Simulation summary

W3Pt (Pm-3n, No. 223), cell parameters taken from V3Pt by PBEsol+SOC (remark: doubtful) => density of states N(E) averaged over approximately EF ± 0.2 eV 0.815 states/eV per atom
Ag3In2 (P-3m1, No. 164) by DFT-PBEsol => density of states N(E) averaged over approximately EF ± 0.2 eV 0.262 states/eV per atom
CeMg2Si2-type BaPd2As2, under an applied pressure of 3 GPa by DFT-PBEsol => density of states N(E) averaged over approximately EF ± 0.2 eV 0.400 states/eV per atom, H − H(I4/mmm) 9.35 meV per atom
Ba3Al2Ge2 (Immm, No. 71) by DFT (r2SCAN) => density of states N(E) averaged over approximately EF ± 0.2 eV 0.368 states/eV per atom, shear modulus (VRH average) 22.85 GPa, Young's modulus E in the Hill approximation 56.69 GPa, Poisson's ratio (Voigt–Reuss–Hill average) 0.240, polycrystalline P-wave velocity 3.848 km s⁻¹, shear sound speed (polycrystalline) 2.249 km s⁻¹
Co7Ni3 (C2/m, No. 12) by hybrid DFT (HSE06) => density of states N(E) averaged over approximately EF ± 0.2 eV 0.277 states/eV per atom, DOS spin polarization near EF -22.33 %, largest on-site spin moment 2.122 μ_B
MgLi3 (Pm-3m, No. 221) by GW (G0W0 from PBE) => density of states N(E) averaged over approximately EF ± 0.2 eV 0.463 states/eV per atom
Ni2W2Si3Ge (P4mm, No. 99) by WC => density of states N(E) averaged over approximately EF ± 0.2 eV 0.766 states/eV per atom
Au2In2Sn (P-3m1, No. 164) by DFT (r2SCAN) (remark: doubtful: the k-mesh, or the interpolation on it, may be too coarse) => density of states N(E) averaged over approximately EF ± 0.2 eV 0.371 states/eV per atom
Cr2B3 (Cmcm, No. 63) by WC => density of states N(E) averaged over approximately EF ± 0.2 eV 0.638 states/eV per atom
FeCoPt (P63/mmc), at 3 GPa by mBEEF => density of states N(E) averaged over approximately EF ± 0.2 eV 0.286 states/eV per atom, DOS spin polarization near EF -3.18 %, largest on-site spin moment 3.044 μ_B
Ru3Mo4 (I4/mmm, No. 139), cell parameters taken from W3Mo4 by vdW-DF-cx => density of states N(E) averaged over approximately EF ± 0.2 eV 1.257 states/eV per atom
TiRu3Al5 (Imm2, No. 44) by DFT-PBEsol => density of states N(E) averaged over approximately EF ± 0.2 eV 0.438 states/eV per atom
Mg2Sc6N (Fm-3m, No. 225) by DFT (r2SCAN) => density of states N(E) averaged over approximately EF ± 0.2 eV 0.802 states/eV per atom, shear modulus (VRH average) 46.96 GPa, Young's modulus E in the Hill approximation 113.6 GPa, elastic tensor component C11 103.9 GPa, elastic tensor component C12 45.63 GPa, elastic tensor component C44 64.68 GPa
RuNiAu5Al (Pmm2, No. 25), cell parameters taken from RuNiCu5Al by DFT (LDA) => density of states N(E) averaged over approximately EF ± 0.2 eV 0.630 states/eV per atom
InGaPSb (Pmmm, No. 47) by WC => density of states N(E) averaged over approximately EF ± 0.2 eV 0.485 states/eV per atom, average electron speed at the Fermi level 8.519 10⁵ m/s
C15 ZrFe2, cell parameters taken from NpFe2 by MS-B86bl => density of states N(E) averaged over approximately EF ± 0.2 eV 0.631 states/eV per atom, DOS spin polarization near EF -11.94 %, largest on-site spin moment 1.969 μ_B [experiment: unstrained ZrFe2 (MgCu2 type, Fd-3m): ordered moment 1.56 μB (for Fe)]
Ni2CuSe6 (C2/m, No. 12), +2% [010] uniaxial strain, lateral dimensions fixed by DFT-PBEsol => density of states N(E) averaged over approximately EF ± 0.2 eV 0.547 states/eV per atom, E_strain 3.527 meV per atom, longitudinal stress in uniaxial tension (+) or compression (−) 3.167 GPa
V3Cr5 (P4/mmm, No. 123), -1% (110) biaxial strain by DFT-PBEsol => density of states N(E) averaged over approximately EF ± 0.2 eV 0.610 states/eV per atom, E_strain 3.429 meV per atom, avg. in-plane stress (+ = tension) -4.071 GPa
Fe2CoNi (P4/mmm) by LDA (VWN) => density of states N(E) averaged over approximately EF ± 0.2 eV 1.218 states/eV per atom, average electron speed at the Fermi level 2.302 10⁵ m/s, DOS spin polarization near EF -74.19 %, largest on-site spin moment 2.610 μ_B
NbZr2C2 (Immm) by hybrid DFT (HSE06) => density of states N(E) averaged over approximately EF ± 0.2 eV 0.383 states/eV per atom, shear modulus (VRH average) 107.4 GPa, Young's modulus E in the Hill approximation 271.1 GPa, Poisson's ratio (Voigt–Reuss–Hill average) 0.262, polycrystalline P-wave velocity 6.978 km s⁻¹, shear sound speed (polycrystalline) 3.964 km s⁻¹
BaCr3O4 (Cmmm, No. 65) by DFT (r2SCAN) (remark: not the ground state) => density of states N(E) averaged over approximately EF ± 0.2 eV 0.248 states/eV per atom, DOS spin polarization near EF 79.88 %, largest on-site spin moment 3.573 μ_B
CaPdP (P63/mmc, No. 194), cell parameters taken from SrPdP by vdW-DF-cx => density of states N(E) averaged over approximately EF ± 0.2 eV 0.587 states/eV per atom
ordered Hf0.25Ti0.75Si (Pmmm, No. 47) by WC => density of states N(E) averaged over approximately EF ± 0.2 eV 0.575 states/eV per atom
Nb5Ir (Cmmm), at 8 GPa by MS2 => density of states N(E) averaged over approximately EF ± 0.2 eV 0.565 states/eV per atom
hexagonal tungsten carbide by HSE12s => density of states N(E) averaged over approximately EF ± 0.2 eV 0.092 states/eV per atom
Rh2Cu2Zn (R-3m, No. 166) by optB88-vdW => density of states N(E) averaged over approximately EF ± 0.2 eV 0.812 states/eV per atom
W2Co3Al (P4/mmm, No. 123) by TPSS => density of states N(E) averaged over approximately EF ± 0.2 eV 0.463 states/eV per atom
Rh5Ni3 (I-4m2), on the lattice of Co5Ni3 by hybrid DFT (HSE06) => density of states N(E) averaged over approximately EF ± 0.2 eV 0.992 states/eV per atom
Ti5Te4 (I4/m, No. 87), -2% uniaxial strain parallel to [110] by GAM (remark: doubtful: the average over energy may be far from the value at the Fermi level itself, and can even change the other way) => density of states N(E) averaged over approximately EF ± 0.2 eV 0.793 states/eV per atom
A15 Zr3Au by DFT (LDA) => density of states N(E) averaged over approximately EF ± 0.2 eV 1.117 states/eV per atom
Cr3Fe2Pt (P3m1) by DFT (r2SCAN) (remark: doubtful) => density of states N(E) averaged over approximately EF ± 0.2 eV 0.903 states/eV per atom, DOS spin polarization near EF 3.29 %, largest on-site spin moment 3.115 μ_B
Co6IrPt (P4/mmm, No. 123) by DFT (LDA) => density of states N(E) averaged over approximately EF ± 0.2 eV 1.615 states/eV per atom, DOS spin polarization near EF -26.16 %, largest on-site spin moment 1.700 μ_B